DFT results

orthorhombic SrMg₂O₃ (100) (space group Immm, orthorhombic), slab thickness = 10.0 Å by HSE -> calculated bandgap 3.6 eV
NiCu2Al2, (0001) film, about 10 Å thick (on the ordered crystal's own axes), with Mn for the outermost Al by HSE12s -> calculated bandgap 0.0 eV